Computed values

compound & system & functional & remark & result \\
\hline
gaseous guan & name: the neutral radical of the N,N'-diisopropyl-2-dimethylamidoguanidinato ligand & ωB97X-D3(BJ) & - & minimum Hirshfeld spin population on a single CH$_{3}$ group 0.00; maximum Hirshfeld spin population on a single CH$_{3}$ group 0.03; Hirshfeld spin population per CH group 0.03; lowest Hirshfeld atomic spin density among the N atoms -0.02; highest Hirshfeld atomic spin density on any N atom 0.48; spin population from Hirshfeld analysis on the carbon atom carrying no hydrogen -0.05 \\
Sn impurity at the coincidence-matched Cu(111)/bilayer-graphene heterointerface & one solute atom per 0.66 nm², matched at 12:13 surface cells, rotated by 16.1°, graphene strained by -1.5% and -1.5% & rev-vdW-DF2 & the same calculation in r2SCAN missed its lab check; an idealized interface, with no sites tried inside the graphene & strengthening/embrittling energy per solute atom in the Rice-Wang model (solute on the cleaved graphene face, embrittling when negative) 3.47 eV \\
α-cristobalite SiO2(101) with 4.9 single silanols per nm² & C atom (in C6H18N3O3Sn; bonded to 3 H and N; one of 5 alike) of the adsorbed product of the step O-Sn(NMe2)3* + O3 → O-Sn(NMe2)2(NMeCH2-OOOH)* (earlier: Sn(NMe2)4 binds at O-H and loses NMe2 as HNMe2), coverage 0.61 per nm² & PBEsol ΔSCF on r2SCAN+rVV10 geometries & its lab check passed, but had no case like this; the product may have lower forms & BE(C 1s) relative to E$_{vac}$ of the surface prior to adsorption (single-line experimental calibration) 291.29 eV \\
Ga$_{2}$O$_{3}$ in the amorphous state & H atom (of a hydroxyl; nearest O at 0.994 and 1.69 Å; its O has Ga at 1.86 Å (which has 4 O), Ga at 1.96 Å (5 O)) at interstitial H (charge +1; as a hydroxyl; nearest metals Ga at 2.4 Å, Ga at 2.5 Å, Ga at 2.6 Å, Ga at 2.7 Å and Ga at 3.2 Å) & HSE06 on r2SCAN geometries & such values missed their lab check, which had only other elements; a learned potential made the glass & quadrupolar coupling C_Q(²H) 0.205 MHz; quadrupolar asymmetry parameter η$_{Q}$ 0.05 \\
CHCCHO on Co(0001) & - & RPBE//rev-vdW-DF2 & the same calculation in rev-vdW-DF2 missed its lab check on binding energies & adsorption Gibbs free energy ΔG$_{ads}$(T, p) at T = 200 °C and p = 10 Pa, harmonic approximation -0.53 eV; adsorption Gibbs free energy ΔG$_{ads}$(T, p) at T = 300 °C and p = 10 Pa, harmonic approximation -0.23 eV; adsorption Gibbs free energy ΔG$_{ads}$(T, p) at T = 400 °C and p = 10 Pa, harmonic approximation 0.07 eV \\
amorphous InGaZnO$_{4}$ quenched at 270 K/ps & Zn atom (bonded to 3 O and 1 H; to 4 O without the defect; 1.71 Å from the defect) at an O vacancy holding one H (charge +1; as H on metal; the missing O was bonded to 2 In and 2 Zn; nearest metals Zn at 1.8 Å, Zn at 1.8 Å, In at 2.6 Å, In at 2.7 Å and Ga at 2.8 Å) & r²SCAN & not checked against measurements; a learned potential made the glass; without the cell's charged background, about 0.2 eV higher per unit of positive charge; with the core hole its sign may differ & initial-state chemical shift of the Zn 1s binding energy from its mean in the defect-free film 0.63 eV; Zn 1s binding energy shift in the initial-state approximation, relative to the same atom without the defect 0.68 eV \\
amorphous multicomponent oxide with In, Ga and Zn cations in a mole ratio of 2:3:1 & metal with a share of the trapped electrons at an O vacancy holding one H (charge -1; with two electrons trapped on metals) & r2SCAN ΔSCF & not checked against measurements; a learned potential made the glass; most sites may ionize in a larger cell; some sites include a lasting rearrangement of the glass; most sites are probably less stable than at charge +1 & 1σ width of the In 3d core-level shift (CLS) distribution for the 5 sites where that species is In 0.36 eV \\
amorphous multicomponent oxide with In, Ga and Zn cations in a mole ratio of 3:2:1 & Ga atom (bonded to 4 O at 1.81 to 1.89 Å), defect-free, quenched sample 1 & LAK on r2SCAN geometries & such values missed their lab check; a learned potential made the glass & ⁷¹Ga quadrupolar coupling constant C_Q -14.3 MHz \\
the reaction Al(CH3)3* → Al(CH3)2* + CH3* on Al/Ni-terminated NiAl(110) precovered with 4.3 CO per nm² & 0.94 nm² cell & harmonic transition-state theory on rev-vdW-DF2 & this method missed its lab check on clean surfaces' barriers; may be too fast, as any rise to the separated fragments isn't counted & log10 of the forward rate constant in s⁻¹ at 200 °C 11.2; log10 of the forward rate constant in s⁻¹ at 300 °C 11.5; log10 of the forward rate constant in s⁻¹ at 400 °C 11.7; log10 γ (reaction probability per gas-phase collision with the surface, no blocking by the layer, 300 °C) -0.1 \\
gas-phase reaction B(CF3)Cl2 → BCl2 + CF3 & - & PBE0-D3(BJ) & not checked against measurements & enthalpy of bond dissociation at 298 K 396.6 kJ mol⁻¹; reaction entropy at 298 K and 1 bar 169 J/(mol K) \\
gaseous [Al(NEt2)3]2 & - & PBE0-D3(BJ) & - & permanent dipole moment 0.43 D; orbital energy of the HOMO -5.50 eV; theoretical HOMO–LUMO gap 5.24 eV; ZPE 2211.8 kJ mol⁻¹; entropy at 298 K and standard pressure 1017 J/(mol K); strongest infrared absorption peak, harmonic wavenumber 1057 1/cm \\
the aqueous cleavage of the Si-N bond of SiF3-NHSiH3 (a cluster model of silicon nitride) by water (helped by H2SO4) & 3 further explicit waters, etchant at 1 mol/L, its parts already together, associative path & ωB97M-V/SMD//B3LYP-D4 & this method missed its lab check & electronic energy of INT3 (adduct) relative to the separated reactants -112.0 kJ mol⁻¹; electronic energy of the fourth transition state relative to the separated reactants (2 H transfers) -80.1 kJ/mol; E(adduct INT4) − E(separated reactants) -84.1 kJ mol⁻¹; electronic energy of the fifth transition state relative to the separated reactants (Si-O breaks and H transfer) -60.1 kJ/mol; electronic energy of the fifth intermediate (adduct) relative to the separated reactants -83.4 kJ mol⁻¹; relative electronic energy of the product complex (separated reactants set to zero) -111.9 kJ mol⁻¹ \\
pristine p(2×2)-reconstructed Si(100) with buckled dimers & surface Si atom (bonded to 3 Si, and to N of the adsorbate; 0.3 Å below the adsorbate-free surface's top heavy atom) beside reacted SiH(NMe2)3 (split into C4H13N2Si (on Si) and C2H6N (on Si)), coverage 0.85 per nm² & r2SCAN on r2SCAN+rVV10 geometries & other products may be lower & Bader charge on Si in the ground state 0.83 e; Bader atomic charge q(Si) in the core-hole final state, hole charge counted -0.28 e \\
clean Ge(001)-(2×1) surface, ε$_{xx}$ = ε$_{yy}$ = −3.0% & reaction SiH3CH3(g) → SiH2CH3* + H* (dissociative adsorption) at the two atoms of one dimer (bare Ge and bare Ge), 2.41 nm² cell & HSE06-D3(BJ)//r2SCAN+rVV10 & r2SCAN+rVV10 missed its lab check on barriers & forward reaction barrier from the adsorbed state 0.76 eV; E$_{TS}$ − E(separated reactants) 0.13 eV; E$_{a}$,rev 1.83 eV; ΔE‡_overall, largest rise from any state to a subsequent one 0.76 eV \\
dissociation of adsorbed CH$_{3}$N(CH$_{3}$)CH$_{2}$CH$_{2}$NCH$_{3}$ into CH$_{3}$N(CH$_{3}$)CH$_{2}$CH$_{2}$NCH$_{2}$* and H* on Si-terminated CoSi$_{2}$(111) & - & harmonic transition-state theory on r2SCAN+rVV10//rev-vdW-DF2 & the same calculation in rev-vdW-DF2 missed its lab check on barriers & log10 of the forward rate constant in s⁻¹ at 200 °C 0.9; log10 of the forward rate constant in s⁻¹ at 300 °C 3.1; log10 of the forward rate constant in s⁻¹ at 400 °C 4.6; log10 of the reverse rate constant in s⁻¹ at 300 °C, per site at unit coverages 5.5 \\
w-aluminum nitride & substitutional Ca on the Al site (CaAl), in its lowest form at each charge & HSE06 & not checked against measurements & lowest principal value of the force dipole tensor at defect charge q = 0 (positive when it dilates the crystal) 13.5 eV; intermediate eigenvalue of the elastic dipole tensor in charge state 0 (positive for lattice expansion) 17.6 eV; P$_{1}$ in the 0 charge state (elastic dipole principal values ordered P$_{1}$ ≥ P$_{2}$ ≥ P$_{3}$, positive for dilatation of the crystal) 17.8 eV \\